Calculated properties

Pbcn W2C(010) on P41212 TeO2(100) by r2SCAN+rVV10 with HSE06 band edges (remark: this method failed a lab check: a barrier's change between two metals on one substrate) => electron Schottky barrier 1.97 eV, hole Schottky barrier 2.16 eV
In2O3(110) [Ia-3] on a C(110) [Fd-3m] substrate by r2SCAN+rVV10 => minimum interfacial distance 1.40 Å
SiGe(110) [F-43m] on top of PrScO3(100) [Pnma] by r2SCAN+rVV10 with HSE06 band edges (remark: 4f levels left out) => valence band lineup (film measured from the substrate) 3.94 eV, conduction band lineup (film measured from the substrate) -1.11 eV
VRh3/ZnO(0001) metal-semiconductor junction by r2SCAN => interfacial energy 1.39 J m⁻²
GaGeTe(0001) [R-3m] on top of GeS(001) [Pnma] by r2SCAN+rVV10 with HSE06 band edges => valence band lineup (film measured from the substrate) 0.24 eV, conduction band lineup (film measured from the substrate) -0.65 eV
P6/mmm ThIr5(0001) on P6/mmm AlB2(0001) by r2SCAN+rVV10 => work of interfacial separation 6.12 J m⁻², minimum interfacial distance 2.45 Å, junction contact potential 0.98 eV
F-43m CdSe(100) on Fm-3m CoO(100) by r2SCAN+rVV10 with HSE06 band edges => valence band lineup (film measured from the substrate) -0.16 eV, conduction band lineup (film measured from the substrate) -2.38 eV
Zr on GaSb(001) by r2SCAN with HSE06 band edges (remark: this method failed a lab check: a barrier's change between two contacts on one III–V crystal; this method failed a lab check: a barrier's change between two nitrides or other such compounds on Si or Ge) => electron Schottky barrier 0.32 eV, hole Schottky barrier 0.22 eV
BN(0001) [P63/mmc] on top of Ga2O3(0001) [R-3c] by r2SCAN+rVV10 with HSE06 band edges => valence band lineup (film measured from the substrate) -0.04 eV, conduction band lineup (film measured from the substrate) 0.84 eV
TaC/H-terminated diamond(110) metal-semiconductor junction by r2SCAN with HSE06 band edges (remark: this method failed its lab check) => electron Schottky barrier 4.88 eV, hole Schottky barrier 0.41 eV
a-Ca2Sm2O5/GaN gate stack by r2SCAN with hybrid band edges (remark: a learned potential made the glass; this method failed a lab check: barrier for electrons; 4f levels left out) => electron barrier height 1.118 eV
two-layer Bi2Te3 slab by r2SCAN+rVV10 => kn 33.1 GPa/nm, shear stiffness Ks 17.2 GPa/nm, van der Waals gap (nucleus to nucleus) 2.989 Å
Co-doped Ir at 500 K by r2SCAN => GB segregation free energy -0.157 eV, segregation energy at the most favorable site -0.293 eV, solute-induced volume change ΔV per solute atom -2.421 Å³
Ir3Si(001) [I4/mcm] on a NaI(100) [Fm-3m] substrate by r2SCAN+rVV10 => minimum interfacial distance 2.66 Å, interface dipole 1.95 eV
P42/mnm IrO2(100) on Cmcm La3TaO7(001) by r2SCAN+rVV10 (remark: this method failed a lab check: work of separation) => work of interfacial separation 1.91 J m⁻²
Ba5Ta4O15(0001) [P-3m1] on top of InGaO3(0001) [P63/mmc] by r2SCAN+rVV10 with HSE06 band edges => valence band lineup (film measured from the substrate) 3.07 eV, conduction band lineup (film measured from the substrate) 4.12 eV
TiNi/β-Ga2O3(001) metal-semiconductor junction by r2SCAN with HSE06 band edges (remark: this method failed its lab check) => electron Schottky barrier -0.01 eV, hole Schottky barrier 4.20 eV
Ti4P3/GaN(000-1) metal-semiconductor junction by r2SCAN with HSE06 band edges (remark: this method failed its lab check) => electron Schottky barrier 1.13 eV, hole Schottky barrier 2.02 eV
RuAl(110)/La2SiO5(−101) (X1 oxyorthosilicate type) interface by r2SCAN+rVV10 (remark: this method failed its lab check) => work of separation (WoS) 1.20 J m⁻², work of adhesion (capped at twice the metal surface energy) 1.20 J m⁻², Young–Dupré contact angle 124 deg
C2/m CuAl(10-1) on Im-3m Ta(111) by r2SCAN+rVV10 => work of interfacial separation 4.49 J m⁻², minimum interfacial distance 2.56 Å, junction contact potential 0.39 eV
a-AlLuO3/InAs gate stack by r2SCAN (remark: a learned potential made the glass; this method failed its lab check) => density of the dielectric 6.543 g/cm³, optical permittivity of the dielectric 3.216
Nb3Sn(110) [Pm-3n] on top of BP(110) [F-43m] by r2SCAN+rVV10 with HSE06 band edges (remark: this method failed a lab check: a barrier's change between two metals on one substrate) => electron Schottky barrier 0.58 eV, hole Schottky barrier 1.37 eV
TiN(001)/VSi-terminated V3Si(001) (A15 type) interface by r2SCAN+rVV10 => work of separation (WoS) 2.56 J m⁻², work of adhesion (capped at twice the metal surface energy) 2.56 J m⁻², Young–Dupré contact angle 64 deg, film–substrate separation 2.04 Å
LaScO3/BaSnO3 heterostructure (substrate: BaSnO3(001)) by a dielectric-dependent hybrid+SOC (remark: this method failed a lab check: barrier for electrons) => conduction band lineup (second layer measured from the first layer) -3.507 eV
AlPt on top of a-Al2O3 by r2SCAN with HSE06 band edges (remark: a learned potential made the glass; doubtful) => hole Schottky barrier 4.08 eV
a-GeSiO4/GaN gate stack by dielectric-dependent PBE0 (remark: a learned potential made the glass) => theoretical insulator band gap 8.216 eV
Pnma La2TiO5(001) on P-43m Cu3TaS4(110) by r2SCAN+rVV10 with HSE06 band edges => valence band lineup (film measured from the substrate) -1.84 eV, conduction band lineup (film measured from the substrate) 0.41 eV
F-43m CdTe(110) on P-4m2 CdZnTe2(100) [zincblende (110)], fit 3 by r2SCAN+rVV10 => work of separation (WoS) 0.18 J m⁻², minimum distance across the interface 2.85 Å, interface dipole -0.08 eV
1L-ZrSe3/1L-PdSe2 by HSE06 with r2SCAN's spin-orbit shift => theoretical band gap Eg of the bottom layer 2.252 eV, theoretical band gap Eg of the top layer 1.222 eV
Cs2PtCl6(111) [Fm-3m] on a NaYS2(0001) [R-3m] substrate by r2SCAN+rVV10 => work of interfacial separation 0.59 J m⁻², minimum interfacial distance 2.81 Å, interface dipole 1.12 eV
CrB/GaN(10-10) metal-semiconductor junction by r2SCAN => interfacial energy 3.02 J m⁻²
Pt3Ge(101) [I4/mcm] on top of BaGeO3(001) [P212121] by r2SCAN+rVV10 with HSE06 band edges (remark: this method failed a lab check: a barrier's change between two metals on one substrate) => electron Schottky barrier 2.00 eV, hole Schottky barrier 3.51 eV